Calculated properties

Within PBE0-D3(BJ) on r²SCAN+rVV10 geometries, one He atom in hydrogenated silicon nitride glass (SiN:H, H atomic fraction 20%) represented by Si$_{44}$N$_{62}$H$_{26}$ (at one cell's bottleneck, in a ring of 6 Si and 6 N atoms, centred 1.3 Å from the nearest atom of the undisturbed glass, closest contact He to H 1.67 Å) (remark: not checked against measurements; the glass is a bond-switching model) is found to have an overall permeation barrier along the optimal minimum-energy path (MEP) through the glass, referenced to the isolated gas species of 1.08 eV and a bottleneck energy of the easiest diffusion path through the glass, relative to the most stable site of 1.13 eV.

Within PBE0-D3(BJ) on r²SCAN+rVV10 geometries, one Ar atom in amorphous Si$_2$N$_2$O network (at one cell's bottleneck, in a ring of 6 Si, 5 N and 1 O atoms, centred 1.82 Å from the nearest atom of the undisturbed glass, closest contact Ar to N 2.39 Å) (remark: not checked against measurements; a learned potential made the glass) is found to have an overall permeation barrier along the optimal minimum-energy path (MEP) through the glass, referenced to the isolated gas species of 4.48 eV and a bottleneck energy of the easiest diffusion path through the glass, relative to the most stable site of 3.64 eV.

One N2 molecule in amorphous SiOCN with 11 at.% H (Si$_{40}$O$_{40}$N$_{18}$C$_{10}$H$_{14}$ model) (at one cell's bottleneck, in a ring of 8 Si, 1 C, 2 N and 5 O atoms, centred 2.14 Å from the nearest atom of the undisturbed glass, closest contact N to H 2.38 Å) was studied in r²SCAN on r²SCAN+rVV10 geometries (remark: not checked against measurements; the glass is a bond-switching model; for the intact gas, which may also react with the glass), where its overall permeation barrier along the optimal minimum-energy path (MEP) through the glass, referenced to the isolated gas species equals 0.54 eV and its bottleneck energy of the easiest diffusion path through the glass, relative to the most stable site equals 0.58 eV.

Within PBE0-D3(BJ) on r²SCAN+rVV10 geometries, one He atom in amorphous ZrSiO$_4$ network (remark: the same calculation in r2SCAN+rVV10 missed its lab check on average over such films; a learned potential made the glass) is found to have an activation energy for permeation, from the gas phase to the top of the easiest path through the glass (median of 5 cells) of 0.68 eV and a migration barrier from the lowest-energy site to the highest saddle point on the most favorable path through the glass, median across 5 simulation cells of 0.72 eV.

Within r²SCAN on r²SCAN+rVV10 geometries, one triplet O2 molecule in amorphous SiBCN with 8 at.% H (Si$_{28}$B$_{24}$N$_{54}$C$_8$H$_{10}$ model) (remark: not checked against measurements; the glass is a bond-switching model; the search can miss sites where the gas takes an electron or reacts; for the intact gas, which may also react with the glass; may be too low, as a cell with no path isn't counted; in some cells another electronic state may be lower, or the gas reacts beyond the saddle, or counted from a lower form of the glass, or the gas is partly an ion, which semilocal DFT favours, or some of the gas's spin passes to the glass) is found to have an activation energy for permeation, from the gas phase to the top of the easiest path through the glass (median of 4 cells) of 1.31 eV.

One Kr atom in amorphous SiO$_2$ (OH/Si = 1/6, modeled as Si$_{36}$O$_{75}$H$_6$) was studied in r²SCAN+rVV10 (remark: not checked against measurements; the glass is a bond-switching model), where its activation energy for permeation, from the gas phase to the top of the easiest path through the glass (median of 5 cells) equals 1.34 eV, its ZPVE-corrected permeation energy barrier (top of the easiest percolation path through the glass, free gas taken as zero, median over 5 cells) equals 1.35 eV, its migration barrier from the lowest-energy site to the highest saddle point on the most favorable path through the glass, median across 5 simulation cells equals 1.67 eV and its ZPE-corrected diffusion barrier (highest point on the lowest-barrier path through the glass, relative to the most stable site, median of 5 cells) equals 1.68 eV.

One Ar atom in amorphous Al$_2$O$_3$ network (at one cell's bottleneck, centred 2.03 Å from the nearest atom of the undisturbed glass, closest contact Ar to Al 2.37 Å) was studied in rev-vdW-DF2 on r²SCAN+rVV10 geometries (remark: not checked against measurements; a learned potential made the glass; bonds of the glass change; the gas only turns or shifts at the saddle), where its overall permeation barrier along the optimal minimum-energy path (MEP) through the glass, referenced to the isolated gas species equals 4.74 eV and its bottleneck energy of the easiest diffusion path through the glass, relative to the most stable site equals 2.85 eV.

Within PBE0-D3(BJ) on r²SCAN+rVV10 geometries, one NO molecule in a-C:H (36 at.% H, C$_{96}$H$_{54}$) (remark: not checked against measurements; the glass is a bond-switching model; the search can miss sites where the gas takes an electron or reacts; in some cells a lower path may be missing, or the barrier is only a lower bound for its path, or the gas reacts beyond the saddle) is found to have an activation energy for permeation, from the gas phase to the top of the easiest path through the glass (median of 5 cells) of 1.38 eV and a migration barrier from the lowest-energy site to the highest saddle point on the most favorable path through the glass, median across 5 simulation cells of 1.37 eV.

One CH4 molecule in PSG with a 1:8 P:Si atomic ratio (modeled as Si$_{32}$P$_4$O$_{74}$) (at one cell's bottleneck, in a ring of 9 Si, 1 P and 10 O atoms, centred 2.12 Å from the nearest atom of the undisturbed glass, closest contact H to O 2.07 Å) was studied in r²SCAN on r²SCAN+rVV10 geometries (remark: not checked against measurements; the glass is a bond-switching model), where its overall permeation barrier along the optimal minimum-energy path (MEP) through the glass, referenced to the isolated gas species equals 1.59 eV and its bottleneck energy of the easiest diffusion path through the glass, relative to the most stable site equals 1.68 eV.

Within rev-vdW-DF2 on r²SCAN+rVV10 geometries, one He atom in organosilica glass (SiCOH) with equimolar CH3 and Si (model composition Si$_{22}$C$_{22}$O$_{33}$H$_{66}$) (at one cell's bottleneck, centred 1.33 Å from the nearest atom of the undisturbed glass, closest contact He to H 2.20 Å) (remark: not checked against measurements; the glass is a bond-switching model) is found to have an overall permeation barrier along the optimal minimum-energy path (MEP) through the glass, referenced to the isolated gas species of 0.20 eV and a bottleneck energy of the easiest diffusion path through the glass, relative to the most stable site of 0.25 eV.

Within rev-vdW-DF2 on r²SCAN+rVV10 geometries, one N2 molecule in Si$_{46}$N$_{32}$C$_{26}$H$_{28}$ model of a-SiCN:H at 21 at% H (at one cell's bottleneck, centred 1.21 Å from the nearest atom of the undisturbed glass, closest contact N to H 1.93 Å) (remark: not checked against measurements; the glass is a bond-switching model; for the intact gas, which may also react with the glass; the gas only turns or shifts at the saddle; the gas is partly an ion, which semilocal DFT favours) is found to have an overall permeation barrier along the optimal minimum-energy path (MEP) through the glass, referenced to the isolated gas species of 4.29 eV and a bottleneck energy of the easiest diffusion path through the glass, relative to the most stable site of 4.67 eV.

One He atom in amorphous Si$_3$N$_4$ network (at one cell's bottleneck, in a ring of 5 Si and 5 N atoms, centred 1.91 Å from the nearest atom of the undisturbed glass, closest contact He to N 2.10 Å) was studied in rev-vdW-DF2 on r²SCAN+rVV10 geometries (remark: not checked against measurements; a learned potential made the glass), where its overall permeation barrier along the optimal minimum-energy path (MEP) through the glass, referenced to the isolated gas species equals 1.52 eV and its bottleneck energy of the easiest diffusion path through the glass, relative to the most stable site equals 1.43 eV.

Within r²SCAN+rVV10, one H2O molecule in F-doped silicon oxide (SiOF) with 7 at.% F (amorphous Si$_{36}$F$_8$O$_{68}$ model) (at one cell's bottleneck, in a ring of 10 Si and 10 O atoms, centred 2.37 Å from the nearest atom of the undisturbed glass, closest contact H to F 1.80 Å) (remark: not checked against measurements; the glass is a bond-switching model) is found to have an overall permeation barrier along the optimal minimum-energy path (MEP) through the glass, referenced to the isolated gas species of -0.19 eV, a bottleneck energy of the easiest diffusion path through the glass, relative to the most stable site of 0.37 eV and a change in the permeation barrier due to zero-point motion of 0.07 eV.

Within PBE0-D3(BJ) on r²SCAN+rVV10 geometries, one NO molecule in amorphous Si$_4$O$_5$N$_2$ network (at one cell's bottleneck, in a ring of 7 Si, 2 N and 5 O atoms, centred 1.81 Å from the nearest atom of the undisturbed glass, closest contact N to O 2.17 Å) (remark: not checked against measurements; a learned potential made the glass; the search can miss sites where the gas takes an electron or reacts) is found to have an overall permeation barrier along the optimal minimum-energy path (MEP) through the glass, referenced to the isolated gas species of 2.17 eV and a bottleneck energy of the easiest diffusion path through the glass, relative to the most stable site of 2.38 eV.

Within rev-vdW-DF2 on r²SCAN+rVV10 geometries, one NO molecule in amorphous SiO$_2$ network (at one cell's bottleneck, in a ring of 7 Si and 7 O atoms, centred 2.07 Å from the nearest atom of the undisturbed glass, closest contact N to O 2.58 Å) (remark: not checked against measurements; a learned potential made the glass; the search can miss sites where the gas takes an electron or reacts) is found to have an overall permeation barrier along the optimal minimum-energy path (MEP) through the glass, referenced to the isolated gas species of 0.67 eV and a bottleneck energy of the easiest diffusion path through the glass, relative to the most stable site of 0.94 eV.

Within PBE0-D3(BJ) on r²SCAN+rVV10 geometries, one N2 molecule in Si$_{27}$C$_{18}$O$_{45}$H$_{54}$ model of organosilicate glass (SiCOH) with a methyl-to-silicon ratio of 2:3 (at one cell's bottleneck, centred 1.8 Å from the nearest atom of the undisturbed glass, closest contact N to H 2.45 Å) (remark: not checked against measurements; the glass is a bond-switching model; the gas only turns or shifts at the saddle; the top is approximate, as no saddle converged) is found to have an overall permeation barrier along the optimal minimum-energy path (MEP) through the glass, referenced to the isolated gas species of 0.17 eV and a bottleneck energy of the easiest diffusion path through the glass, relative to the most stable site of 0.39 eV.

One N2 molecule in amorphous Al2SiO5 (at one cell's bottleneck, in a ring of 3 Al, 3 Si and 6 O atoms, centred 1.95 Å from the nearest atom of the undisturbed glass, closest contact N to O 2.25 Å) was studied in r²SCAN on r²SCAN+rVV10 geometries (remark: not checked against measurements; a learned potential made the glass; bonds of the glass change; the top is approximate, as no saddle converged), where its overall permeation barrier along the optimal minimum-energy path (MEP) through the glass, referenced to the isolated gas species equals 3.21 eV.

Within r²SCAN+rVV10, one H2 molecule in amorphous HfO$_2$ network (remark: not checked against measurements; a learned potential made the glass; for the intact gas, which may also react with the glass; in some cells the gas reacts beyond the saddle, or a lower path may be missing) is found to have an activation energy for permeation, from the gas phase to the top of the easiest path through the glass (median of 5 cells) of 1.94 eV, a ZPVE-corrected permeation energy barrier (top of the easiest percolation path through the glass, free gas taken as zero, median over 5 cells) of 2.16 eV, a migration barrier from the lowest-energy site to the highest saddle point on the most favorable path through the glass, median across 5 simulation cells of 1.83 eV and a ZPE-corrected diffusion barrier (highest point on the lowest-barrier path through the glass, relative to the most stable site, median of 5 cells) of 1.87 eV.

One HCl molecule in amorphous Si-O-C network in which 9% of the atoms are C and none are H (model stoichiometry Si$_{42}$C$_{10}$O$_{64}$) (at one cell's bottleneck, in a ring of 12 Si, 1 C and 11 O atoms, centred 2.72 Å from the nearest atom of the undisturbed glass, closest contact H to O 1.94 Å) was studied in r²SCAN on r²SCAN+rVV10 geometries (remark: not checked against measurements; the glass is a bond-switching model; for the intact gas, which may also react with the glass; the top is approximate, as no saddle converged), where its overall permeation barrier along the optimal minimum-energy path (MEP) through the glass, referenced to the isolated gas species equals 0.05 eV and its bottleneck energy of the easiest diffusion path through the glass, relative to the most stable site equals 0.24 eV.

Within rev-vdW-DF2 on r²SCAN+rVV10 geometries, one HF molecule in hydrogenated amorphous silicon carbide (SiC:H) with 42% H (modelled as Si40C44H60) (at one cell's bottleneck, centred 1.34 Å from the nearest atom of the undisturbed glass, closest contact H to H 1.24 Å) (remark: not checked against measurements; the glass is a bond-switching model) is found to have an overall permeation barrier along the optimal minimum-energy path (MEP) through the glass, referenced to the isolated gas species of 0.21 eV and a bottleneck energy of the easiest diffusion path through the glass, relative to the most stable site of 0.59 eV.

One HF molecule in Si$_{36}$N$_{22}$C$_{28}$H$_{54}$ model of a-SiCN:H at 39 at% H was studied in PBE0-D3(BJ) on r²SCAN+rVV10 geometries (remark: not checked against measurements; the glass is a bond-switching model; for the intact gas, which may also react with the glass; in some cells a lower path may be missing, or the barrier is only a lower bound for its path, or the top is approximate, as no saddle converged, or what the saddle joins is unconfirmed), where its activation energy for permeation, from the gas phase to the top of the easiest path through the glass (median of 5 cells) equals -0.10 eV and its migration barrier from the lowest-energy site to the highest saddle point on the most favorable path through the glass, median across 5 simulation cells equals 0.63 eV.

Within r²SCAN on r²SCAN+rVV10 geometries, one NH3 molecule in organosilicate glass (SiCOH) with CH3/Si = 1/3 (Si$_{30}$C$_{10}$O$_{55}$H$_{30}$ model) (at one cell's bottleneck, in a ring of 10 Si and 10 O atoms, centred 0.9 Å from the nearest atom of the undisturbed glass, closest contact H to O 2.10 Å) (remark: not checked against measurements; the glass is a bond-switching model; a lower path may be missing) is found to have an overall permeation barrier along the optimal minimum-energy path (MEP) through the glass, referenced to the isolated gas species of 0.54 eV and a bottleneck energy of the easiest diffusion path through the glass, relative to the most stable site of 0.79 eV.

Within r²SCAN+rVV10, one H2 molecule in amorphous Al3O3N (at one cell's bottleneck, in a ring of 5 Al, 1 N and 4 O atoms, centred 1.59 Å from the nearest atom of the undisturbed glass, closest contact H to O 1.40 Å) (remark: not checked against measurements; a learned potential made the glass; for the intact gas, which may also react with the glass) is found to have an overall permeation barrier along the optimal minimum-energy path (MEP) through the glass, referenced to the isolated gas species of 1.93 eV, a bottleneck energy of the easiest diffusion path through the glass, relative to the most stable site of 1.90 eV and a change in the permeation barrier due to zero-point motion of 0.20 eV.